At the PET-MAD-S 1.6 (machine-learned potential) level, ordered Ga0.375Al0.625P (space group P3m1) shows a volume per atom of 20.5 Å³ per atom.